{"compound": "Ti5Ru", "space_group": "P4/mmm", "method": "PBEsol", "remark": "without LO-TO splitting", "ω_max(Γ) [1/cm]": 310}
{"compound": "Ag2Ga2SeSTe2", "space_group": "P1", "method": "SevenNet-0 (machine-learned potential)", "remark": "without LO-TO splitting", "ω_max(Γ) [1/cm]": 277}
{"compound": "CaLiLuIn", "space_group": "F-43m", "method": "HSE06", "remark": "without LO-TO splitting", "ω_max(Γ) [1/cm]": 267}
{"compound": "In2Ga2PAs3", "space_group": "P3m1", "system": "uniaxial [0001] strain of +3.6%", "method": "PBEsol", "remark": "without LO-TO splitting", "ω_max(Γ) [1/cm]": 304}